Calculated properties

Task: estimate the DFT-PBEsol result for Cl at the Σ3 (112)[1-10] symmetric tilt grain boundary in fcc Cu (one solute atom per 0.63 nm²) (remark: only its sign in r2SCAN was checked against measurements).
Answer: Rice-Wang embrittlement energy per solute atom, signed negative for embrittlers and positive for cohesion enhancers, solute at its lowest-energy site on either fracture surface -3.35 eV

Q: What does DFT (r2SCAN) give for interstitial O at the coincidence interface of Si-terminated CoSi2(111) with Si-terminated 3C-SiC(111) (one solute atom per 1.10 nm², matched at 9:13 surface cells, rotated by 13.9°, SiC strained by 1.5% and 1.5%) (remark: this method missed its lab check; an idealized interface, with no sites tried inside the SiC; includes a transfer of charge that parted faces wouldn't have)?
A: The Δ(2γ_int) per solute atom in the Rice-Wang model, solute on the SiC fracture surface (negative = embrittling) is -0.87 eV and the solute effect on work of separation, ΔW_sep per unit area, solute on the SiC cleavage surface is -0.13 J m-2.

Q: What does DFT (r2SCAN) give for P substitutional for Al at the θ-CuAl2 (211) twin boundary (one impurity atom per 0.74 nm²) (remark: not checked against measurements; a lower, rearranged form isn't counted)?
A: The Rice-Wang embrittlement energy per solute atom, signed negative for embrittlers and positive for cohesion enhancers, solute at its lowest-energy site on either fracture surface is -0.50 eV, the solute-induced change in work of separation, with the solute at its most stable site on either fracture surface is -0.11 J m-2 and the solute segregation energy to the free surface of CuAl2, substitutional bulk reference, most favourable site on either fracture surface (negative favours segregation) is -0.84 eV.

Task: estimate the DFT (r2SCAN) result for the H atom at the coherent Rh/Ru interface with Rh(111) ∥ Ru(0001) (0.75 nm² of interface per solute atom, supercell with 1:1 surface cells, rotation angle 0°, in-plane strains in Ru of -0.6% and -0.6%) (remark: this method missed its lab check; an idealized interface, with no sites tried inside the Ru; the host has moments that may be an artifact; the conductor would break within itself first).
Answer: change in ideal work of separation per segregant atom, Rice-Wang thermodynamic model, segregant on the Rh fracture surface (negative if embrittling) -0.82 eV and ΔW_sep per unit area, solute staying with the Rh slab on separation -0.18 J m-2

Task: estimate the DFT (r2SCAN) result for interstitial C at the metastable form of the coincidence interface of Si-terminated NiSi2(111) with O-terminated α-quartz SiO2(0001) (one solute atom per 0.88 nm², with SiO2 strained 2.4% and 2.4% to fit a 7:4 surface-cell match at 19.1° rotation) (remark: this method missed its lab check; an idealized interface, with no sites tried inside the SiO2; the partner has distorted; the clean interface may be only metastable; the conductor would break within itself first; the fracture surfaces are metastable; the bare oxygen-rich face may have a lower form).
Answer: Δ(2γ_int) per solute atom in the Rice-Wang model, solute on the NiSi2 fracture surface (negative = embrittling) -0.31 eV and solute effect on work of separation, ΔW_sep per unit area, solute on the NiSi2 cleavage surface -0.06 J m-2

Q: What does RPBE give for Mg segregant at the Ti-terminated Al(111)/TiN(111) coincidence interface (one solute atom per 0.90 nm², with TiN strained -1.7% and -1.7% to fit a 13:12 surface-cell match at 16.1° rotation) (remark: the same calculation in r2SCAN missed its lab check; an idealized interface, with no sites tried inside the TiN; the fracture surfaces are metastable; the conductor would break within itself first)?
A: The Δ(2γ_int) per solute atom in the Rice-Wang model, solute on the TiN fracture surface (negative = embrittling) is -0.24 eV.

Q: What does DFT (r2SCAN) give for F at the Mo(110)/TaN(0001) coincidence interface with Ta-terminated WC-type TaN (one solute atom per 1.05 nm², with TaN strained 1.4% and -0.7% to fit a 15:14 surface-cell match at 0.4° rotation) (remark: this method missed its lab check; an idealized interface, with no sites tried inside the TaN; the host has moments that may be an artifact)?
A: The Δ(2γ_int) per solute atom in the Rice-Wang model, solute on the TaN fracture surface (negative = embrittling) is -4.38 eV and the solute effect on work of separation, ΔW_sep per unit area, solute on the TaN cleavage surface is -0.67 J m-2.

Task: estimate the RPBE result for In at the Cu(111)‖3C-SiC(111) coincidence interface, SiC being Si-terminated (one solute atom per 0.72 nm², with SiC strained -1.4% and -1.4% to fit a 13:9 surface-cell match at 13.9° rotation) (remark: the same calculation in r2SCAN missed its lab check; an idealized interface, with no sites tried inside the SiC; the conductor would break within itself first; includes a transfer of charge that parted faces wouldn't have).
Answer: Δ(2γ_int) per solute atom in the Rice-Wang model, solute on the SiC fracture surface (negative = embrittling) -1.65 eV

Task: estimate the DFT (r2SCAN) result for B at the coincidence interface of Ir(111) with Ta-terminated WC-type TaN(0001) (one solute atom per 1.02 nm², matched at 16:13 surface cells, rotated by 13.9°, TaN strained by 2.7% and 2.7%) (remark: this method missed its lab check; an idealized interface, with no sites tried inside the TaN; the host has moments that may be an artifact; the conductor would break within itself first).
Answer: change in ideal work of separation per segregant atom, Rice-Wang thermodynamic model, segregant on the Ir fracture surface (negative if embrittling) -0.36 eV and ΔW_sep per unit area, solute staying with the Ir slab on separation -0.06 J m-2

Task: estimate the DFT (r2SCAN) result for interstitial O at the coincidence interface of RuAl(110) with N-terminated TiN(111) (one solute atom per 1.64 nm², matched at 13:21 surface cells, rotated by 11.3°, TiN strained by 1.7% and -1.2%) (remark: this method missed its lab check; an idealized interface, with no sites tried inside the TiN; the host has moments that may be an artifact).
Answer: Δ(2γ_int) per solute atom in the Rice-Wang model, solute on the RuAl fracture surface (negative = embrittling) -1.62 eV and solute effect on work of separation, ΔW_sep per unit area, solute on the RuAl cleavage surface -0.16 J m-2

Q: What does RPBE give for H segregated at the Σ5 (210)[001] symmetric tilt grain boundary in bcc Mo (one impurity atom per 0.89 nm²) (remark: only its sign in r2SCAN was checked against measurements)?
A: The Rice-Wang change in work of separation per solute atom, solute left in its as-cleaved position (negative if embrittling) is -0.54 eV.

Task: estimate the DFT-PBEsol result for S substituting for Co at the coincidence interface of Si-terminated CoSi2(111) with Ru(0001) (0.86 nm² of interface per solute atom, supercell with 7:13 surface cells, rotation angle 5.2°, in-plane strains in Ru of 2% and 2%) (remark: the same calculation in r2SCAN missed its lab check; an idealized interface, with no sites tried inside the Ru; the conductor would break within itself first).
Answer: Δ(2γ_int) per solute atom in the Rice-Wang model, solute on the CoSi2 fracture surface (negative = embrittling) -1.75 eV

Q: What does DFT-PBEsol give for Si substituting for Ni at the Σ7 (321)[-111] symmetric tilt grain boundary in CsCl-type NiAl (one solute atom per 0.92 nm²) (remark: not checked against measurements)?
A: The Rice-Wang change in work of separation per solute atom, solute left in its as-cleaved position (negative if embrittling) is -0.44 eV.

Q: What does RPBE+D4 give for Mn at the coherently matched interface of an h-BN bilayer with Cu(111) (one solute atom per 0.66 nm², with BN strained 0.7% and 0.7% to fit a 1:1 surface-cell match at 0° rotation) (remark: the same calculation in r2SCAN missed its lab check; an idealized interface, with no sites tried inside the BN; includes a transfer of charge that parted faces wouldn't have)?
A: The Δ(2γ_int) per solute atom in the Rice-Wang model, solute on the BN fracture surface (negative = embrittling) is 2.92 eV.

Task: estimate the RPBE result for Ir-site Cu at the [1-10] symmetric tilt Σ3 (111) grain boundary in CsCl-type IrAl (one impurity atom per 0.62 nm²) (remark: not checked against measurements; the fracture surfaces are metastable).
Answer: Rice-Wang embrittlement energy per solute atom, signed negative for embrittlers and positive for cohesion enhancers, solute at its lowest-energy site on either fracture surface -1.28 eV

Q: What does DFT (r2SCAN) give for Ru segregant at the O-terminated Rh(111)/SiO2(0001) coincidence interface (SiO2 as α-quartz) (one solute atom per 0.81 nm², with SiO2 strained -1.5% and -1.5% to fit a 13:4 surface-cell match at 13.9° rotation) (remark: this method missed its lab check; an idealized interface, with no sites tried inside the SiO2; the host has moments that may be an artifact; the fracture surfaces are metastable; the bare oxygen-rich face may have a lower form)?
A: The change in ideal work of separation per segregant atom, Rice-Wang thermodynamic model, segregant on the Rh fracture surface (negative if embrittling) is 0.26 eV and the ΔW_sep per unit area, solute staying with the Rh slab on separation is 0.05 J m-2.